Simulation summary

We ran DFT-r2SCAN on MgTcCN [R3m] and found that its atomic volume is 10 Å³/atom.

When manganese disilicide [I4/mmm] is calculated with PBEsol+DMFT at 600 K with a fixed double counting, paramagnetic, the energy gap from paramagnetic DMFT is 0.0 eV, the largest equal-time local moment ⟨m_z²⟩^(1/2) from dynamical mean-field theory (DMFT) is 1.95 μ_B and the maximum single-axis long-lived local moment of the paramagnetic phase from DMFT is 0.87 μ_B.

We ran r2SCAN+U on FeO11P3Si [R-3c] and found that its bulk modulus B_0 is 53 GPa.

We ran DFT-r2SCAN on N3SiTa [Pca2_1] and found that its atomic volume is 10 Å³/atom.

We ran r2SCAN+U on F11K3Li2Ti2 [P4mm] and found that its theoretical smallest valence-to-conduction band separation at the same k-point is 1.74 eV.

We ran DFT-HSE06 on Cs6MgS12Sc4Ti [P2/m] and found that its net magnetization is 0.0 μB/atom.

We ran DFT-HSE06 on Ba5O11Re3 [Immm] and found that its atomic volume is 15 Å³/atom.

When CrLaO6Y [P2/c] is calculated with DFT-r2SCAN, the atomic volume is 13 Å³/atom.

When Al2KO6Sb [I4/mmm] is calculated with DFT-r2SCAN, the ρ is 5.13 g/cm3, the formation energy ΔE_cp relative to the most competing phases is 318 meV/atom and the atomization energy per atom is 4.99 eV/atom.

When Cs4MnAs2S8 [P-1] is calculated with DFT-HSE06, the theoretical smallest valence-to-conduction band separation at the same k-point is 3.01 eV, the ρ is 3.30 g/cm3 and the formation energy ΔE_cp relative to the most competing phases is -15 meV/atom.

When Nb2O5Sn [Pmmm] is calculated with r2SCAN+rVV10, the net magnetization is 0.0 μB/atom.

When CsF3V [R3m] is calculated with r2SCAN+U, the bulk modulus B_0 is 59 GPa.